First-principles data

Task: estimate the r2SCAN + T-matrix and Boltzmann transport result for the point defect Re$_\text{Mg}$ in MgO (defect charge -1, carrier-phonon scattering not included) (remark: this method missed its lab check on dopants that give free carriers; the defect's scattering is probably a little low).
Answer: threshold defect concentration (10% decrease in lattice thermal conductivity κ$_{lat}$, 300 K) 1.1e+19 per cm³ and threshold defect concentration (50% decrease in lattice thermal conductivity κ$_{lat}$, 300 K) 1.7e+20 per cm³

Task: estimate the PBEsol (partly with r2SCAN force constants) + T-matrix and Boltzmann transport result for the point defect Ce$_\text{In}$ in ZnInGaO$_{4}$ (R3m, rhombohedral) (ordered structure, charge state +1, phonon-carrier scattering neglected, directionally averaged) (remark: the same calculation in r2SCAN missed its lab check on dopants that give free carriers; the defect's scattering is probably a little low; the real, disordered material conducts heat much less well).
Answer: threshold defect concentration (10% decrease in lattice thermal conductivity κ$_{lat}$, 300 K) 1.5e+20 per cm³

Task: estimate the HSE06 (partly with r2SCAN force constants) + T-matrix and Boltzmann transport result for interstitial H in monoclinic ZrO2 (P21/c) (charge +1, no free-carrier scattering, averaged over directions) (remark: the same calculation in r2SCAN missed its lab check on dopants that give free carriers; the defect's scattering is probably a little low; the host's anharmonic force constants fit less well than usual).
Answer: threshold defect concentration (10% decrease in lattice thermal conductivity κ$_{lat}$, 300 K) 3.2e+20 per cm³

Task: estimate the PBEsol (partly with r2SCAN force constants) + T-matrix and Boltzmann transport result for the point defect W$_\text{Ge}$ in rutile GeO$_{2}$ (orientation-averaged, net charge +1 e, 1 unpaired e⁻, free-carrier scattering not included) (remark: the same calculation in r2SCAN missed its lab check on dopants that give free carriers; the defect's scattering is probably a little low; leaves out scattering by the defect's spin or reorientation).
Answer: threshold defect concentration (10% decrease in lattice thermal conductivity κ$_{lat}$, 300 K) 2.9e+19 per cm³ and threshold defect concentration (50% decrease in lattice thermal conductivity κ$_{lat}$, 300 K) 5.1e+20 per cm³

Task: estimate the r2SCAN + T-matrix and Boltzmann transport result for the point defect Mg$_\text{i}$ in baddeleyite-type HfO$_{2}$ (charge state +2, free-carrier scattering neglected, directionally averaged) (remark: this method missed its lab check on dopants that give free carriers; the defect's scattering is probably a little low; the host's anharmonic force constants fit less well than usual).
Answer: threshold defect concentration (10% decrease in lattice thermal conductivity κ$_{lat}$, 300 K) 4.5e+19 per cm³ and threshold defect concentration (50% decrease in lattice thermal conductivity κ$_{lat}$, 300 K) 7.5e+20 per cm³

Q: What does HSE06 (partly with r2SCAN force constants) + T-matrix and Boltzmann transport give for the point defect Gd$_\text{In}$ in bixbyite In$_{2}$O$_{3}$ (Ia-3, cubic) (In site with C2 symmetry, neutral charge state) (remark: the same calculation in r2SCAN missed its lab check)?
A: The threshold defect concentration (10% decrease in lattice thermal conductivity κ$_{lat}$, 300 K) is 2.6e+20 per cm³.

Q: What does PBEsol (partly with r2SCAN force constants) + T-matrix and Boltzmann transport give for Au on Ge's site in zinc-blende GeSi (F-43m) (ordered model, charge +1, no free-carrier scattering) (remark: the same calculation in r2SCAN missed its lab check on dopants that give free carriers; rough, as its electronic state depends on the k-points; the real, disordered material conducts heat much less well; the force constants are rough)?
A: The threshold defect concentration (10% decrease in lattice thermal conductivity κ$_{lat}$, 300 K) is 4.2e+17 per cm³ and the threshold defect concentration (50% decrease in lattice thermal conductivity κ$_{lat}$, 300 K) is 1e+19 per cm³.

Task: estimate the HSE06 (partly with r2SCAN force constants) + T-matrix and Boltzmann transport result for interstitial Pt in diamond-cubic Ge (Fd-3m) (neutral) (remark: the same calculation in r2SCAN missed its lab check; from a small supercell, whose images affect the defect strongly; rough, as an atom is too loosely held to be harmonic).
Answer: threshold defect concentration (10% decrease in lattice thermal conductivity κ$_{lat}$, 300 K) 2.7e+18 per cm³ and threshold defect concentration (50% decrease in lattice thermal conductivity κ$_{lat}$, 300 K) 7.1e+19 per cm³

Q: What does HSE06 (partly with r2SCAN force constants) + T-matrix and Boltzmann transport give for the point defect P$_\text{i}$ in GaAs (defect charge -1, carrier-phonon scattering not included) (remark: the same calculation in r2SCAN missed its lab check on dopants that give free carriers; the defect's scattering is probably a little low; from a small supercell, whose images affect the defect strongly)?
A: The threshold defect concentration (10% decrease in lattice thermal conductivity κ$_{lat}$, 300 K) is 4.3e+18 per cm³ and the threshold defect concentration (50% decrease in lattice thermal conductivity κ$_{lat}$, 300 K) is 7e+19 per cm³.

Q: What does r2SCAN + T-matrix and Boltzmann transport give for the point defect W$_\text{Si}$ in 3C-SiC (F-43m, cubic) (neutral charge state, spin magnetic moment 2 μ$_{B}$) (remark: this method missed its lab check; leaves out scattering by the defect's spin or reorientation)?
A: The threshold defect concentration (10% decrease in lattice thermal conductivity κ$_{lat}$, 300 K) is 2.2e+18 per cm³ and the threshold defect concentration (50% decrease in lattice thermal conductivity κ$_{lat}$, 300 K) is 4.4e+19 per cm³.

Q: What does PBEsol (partly with r2SCAN force constants) + T-matrix and Boltzmann transport give for the point defect Zn$_\text{i}$ in InAs (defect charge +2, carrier-phonon scattering not included) (remark: the same calculation in r2SCAN missed its lab check on dopants that give free carriers; the defect's scattering is probably a little low; the host's gap nearly or wholly closes in this functional)?
A: The threshold defect concentration (10% decrease in lattice thermal conductivity κ$_{lat}$, 300 K) is 1e+19 per cm³ and the threshold defect concentration (50% decrease in lattice thermal conductivity κ$_{lat}$, 300 K) is 2e+20 per cm³.

Q: What does r2SCAN + T-matrix and Boltzmann transport give for interstitial Fe in β-Si3N4 (P63/m) (neutral, 2 unpaired electrons, averaged over directions) (remark: this method missed its lab check; leaves out scattering by the defect's spin or reorientation; may not be converged in the phonon mesh; this method makes the pure crystal's conductivity far too high; a defect's relative effect may be much too large; rough, as an atom is too loosely held to be harmonic)?
A: The threshold defect concentration (10% decrease in lattice thermal conductivity κ$_{lat}$, 300 K) is 8.5e+18 per cm³ and the threshold defect concentration (50% decrease in lattice thermal conductivity κ$_{lat}$, 300 K) is 1.8e+20 per cm³.

Task: estimate the HSE06 (partly with r2SCAN force constants) + T-matrix and Boltzmann transport result for the point defect Sb$_\text{Zn}$ in ZnO (orientation-averaged, net charge +2 e, 1 unpaired e⁻, free-carrier scattering not included) (remark: the same calculation in r2SCAN missed its lab check on dopants that give free carriers; the defect's scattering is probably a little low; leaves out scattering by the defect's spin or reorientation).
Answer: threshold defect concentration (10% decrease in lattice thermal conductivity κ$_{lat}$, 300 K) 2.5e+18 per cm³ and threshold defect concentration (50% decrease in lattice thermal conductivity κ$_{lat}$, 300 K) 4.8e+19 per cm³